With r²SCAN+rVV10, we obtain for the argon interstitial in γ-indium monoselenide an argon Bader net charge at a total defect charge of 0 of -0.07 e.
With DFT-r2SCAN, we obtain for the argon interstitial in Al$_{7}$BN$_{8}$ (Cm, no. 8) (alloy with ordered site occupancies) (remark: the guest may have taken a host atom's site) an argon Bader net charge at a total defect charge of +3 of -0.13 e and an argon Bader net charge at a total defect charge of +2 of -0.13 e.